Simulation summary

gaseous Te(CF3) (name: (trifluoromethyl)tellurium) was studied in ωB97M-V//ωB97X-D3(BJ), where its Te 5p AO contribution to the excess-electron MO (optimized anion) equals 95 % and its RMS orbital radius of the additional electron in the relaxed negative ion equals 1.7 Å.
Within ωB97M-V//ωB97X-D3(BJ), gaseous TeHPh (name: hydrido(phenyl)tellurium) (remark: the ion is at best metastable) is found to have a Te 5p AO contribution to the excess-electron MO (optimized anion) of 50 %, a C 2p AO contribution to the excess-electron MO (optimized anion) of 22 %, a C 2s AO contribution to the excess-electron MO (optimized anion) of 10 %, a H 1s AO contribution to the excess-electron MO (optimized anion) of 8 %, a share of the attached electron's orbital in the relaxed anion not accounted for by the isolated atoms' occupied shells of 9 % and an RMS orbital radius of the additional electron in the relaxed negative ion of 2.3 Å.
Within ωB97M-V//ωB97X-D3(BJ), gaseous Te(OH)(OMe) (name: hydroxo(methoxo)tellurium) is found to have a Te 5p AO contribution to the excess-electron MO (optimized anion) of 93 %, an O 2p AO contribution to the excess-electron MO (optimized anion) of 4 % and an RMS orbital radius of the additional electron in the relaxed negative ion of 1.7 Å.